Simulation summary

With LDA (VWN), we obtain for tetragonal Zr4Si4Te2SeS in I4mm (remark: doubtful: it includes the strain energy of another functional's geometry) an energy of mixing from Zr2Si2TeSe and Zr2Si2TeS in the P4mm structure of 2.004 meV/atom.

Calculations on a free-standing 2D crystal of monoclinic Hf3TaS2Se6 in P2/m (2 layers) with HSE06+D3(BJ) yield a theoretical band gap of 0.00 eV.

With HSE12s, we obtain for a neutral In-on-Ni antisite in La2Pt3NiIn2 in P3m1 (32-atom cell) a density of states within about 0.4 eV of the Fermi level of 0.452 states/eV per atom.

Calculations on orthorhombic MgZnCdSe2Te in Cmc21 with r²SCAN yield a hole mass (harmonic mean over directions) of 0.354 m_e and an energy of mixing from MgZn2Se2Te and MgCd2Se2Te in the Cmc21 structure of -6.965 meV/atom.

With HSE, we obtain for cubic TiAs(001) surface in P213 (12.5 Å film) (remark: doubtful: it includes the strain energy of another functional's geometry) a surface energy of 1.21 J/m2.

Calculations on tetragonal La2Sc2Sb2P(100) surface in I4/mmm (12.0 Å film) with r2SCAN+SOC yield a work function of 3.20 eV.

Calculations on trigonal Ba2Ca7 in P-31m with LDA (remark: doubtful: it includes the strain energy of another functional's geometry) yield a formation energy of 0.06 eV/atom.

Calculations on a (001)-oriented film of CrP4 (about 11 Å thick, with As for the outermost P) with r²SCAN (remark: doubtful) yield a density of states within about 0.2 eV of the Fermi level of 0.198 states/eV per atom, a spin polarisation near the Fermi level of 26.46 % and a largest spin moment on one atom of 2.257 μB.

With r²SCAN, we obtain for a neutral Ge vacancy (next to 6 Nb and 3 Pd) in NbPdGe in P-62m (27-atom cell) a density of states within about 0.4 eV of the Fermi level of 0.657 states/eV per atom.

Calculations on the neutral point defect V_{La} in rhombohedral La6IrO12 in R-3 (38-atom cell, from the pure elements) with MACE-MPA-0 (machine-learned potential) yield a formation energy of 11.07 eV.

Calculations on tetragonal LaNiSiN(100) surface in P4/nmm (5.7 Å film) with GGA-PBEsol yield a surface energy of 1.69 J/m2.

Calculations on cubic MnCu2Ga(110) surface in Fm-3m (4.1 Å film) with r²SCAN (remark: doubtful: it includes the strain energy of another functional's geometry) yield a surface energy of 1.29 J/m2.

With r²SCAN, we obtain for orthorhombic NiTeO4(110) surface in Imma (8.5 Å film) (remark: not the ground state) an electron affinity of 5.48 eV.

With GGA-PBEsol, we obtain for rhombohedral Mo2GaC(11-20) surface in R3m (6.0 Å film) a density of states within about 0.2 eV of the Fermi level of 0.865 states/eV per atom.

Calculations on tetragonal Hf5Pd3 in P4/mmm with r²SCAN yield a volume of 19.1 Å³/atom.

Calculations on orthorhombic GaAl4AsSb4(100) surface in Imm2 (6.4 Å film) with r²SCAN yield an electron affinity of 4.83 eV.

With HSE, we obtain for trigonal BaSrAg2Zn2(11-20) surface in P-3m1 (4.6 Å film) a theoretical band gap of 0.00 eV.

With WC, we obtain for orthorhombic Zn2Cu3NiSe8 in Imm2 (remark: doubtful: it includes the strain energy of another functional's geometry) an energy of mixing from Zn5NiSe8 and Cu5NiSe8 in the F-43m structure of 4.520 meV/atom.

Calculations on monoclinic Sc6As5Se(010) surface in C2/m (17.2 Å film) with GGA-PBEsol yield a work function of 4.05 eV.

Calculations on Np2TaRh9 in P-3m1 with r²SCAN yield a magnetic moment of 0.42 μB/atom.

Calculations on TaNi7As2 in I4/mmm with r²SCAN yield a lattice constant a of 3.668 Å and a lattice constant c of 19.02 Å.

Calculations on the neutral point defect Ni_{Co} (next to 4 Co, 2 Ir and 6 Ni) in orthorhombic IrCo6Ni5 in Cmmm (36-atom cell, from the pure elements) with r²SCAN yield a formation energy of 0.01 eV.

Calculations on monoclinic Lu5Ir2(110) surface in C2/c (11.6 Å film) with PET-MAD-S 1.6 (machine-learned potential) yield a surface energy of 1.43 J/m2.

With r2SCAN+D3(BJ), we obtain for the point defect Zr_{Nb} in tetragonal Ti4NbAl11 in P4mm (1 in 4) a substitution energy of 0.10 eV.

Calculations on the neutral point defect Zn_{S} (site 1 of 3) in orthorhombic Zn2SSe in Pmm2 (24-atom cell) with r²SCAN (remark: doubtful: the moment doesn't fit the electron count, so bands are partly filled on this k-mesh) yield a net spin moment of the cell of 0.902 μB and a largest spin moment on one atom of 0.122 μB.

With r2SCAN+SOC, we obtain for rhombohedral HgZn4SeTe4(11-20) surface in R3m (8.6 Å film) (remark: doubtful: it includes the strain energy of another functional's geometry) a surface energy of 0.23 J/m2.

With MACE-MPA-0 (machine-learned potential), we obtain for monoclinic ZrU3S4Se4 in Pm a bulk modulus of 98 GPa.

With MS1, we obtain for hexagonal Mg6MnGa2(10-10) surface in P-62m (13.9 Å film) (remark: not the ground state) a magnetic moment of 0.42 μB/atom.

Calculations on the neutral point defect Ag_{Mn} in triclinic AgMnInTe3 in P1 (36-atom cell) with r2SCAN+rVV10 (remark: doubtful: the moment doesn't fit the electron count, so bands are partly filled on this k-mesh) yield a net spin moment of the cell of 4.333 μB and a largest spin moment on one atom of 4.467 μB.

With rSCAN, we obtain for tetragonal CuAsO4(110) surface in I41md (9.0 Å film) (remark: doubtful: it includes the strain energy of another functional's geometry) a surface energy of 0.51 J/m2.

With LDA, we obtain for orthorhombic LuScMn4C4 in F222 a density of states within about 0.4 eV of the Fermi level of 0.733 states/eV per atom.

Calculations on the neutral point defect V_{In} (site 1 of 2) in tetragonal Pt12PdIn3 in P4/mmm (32-atom cell, from the pure elements) with PET-OMat-S (machine-learned potential) yield a formation energy of 2.55 eV.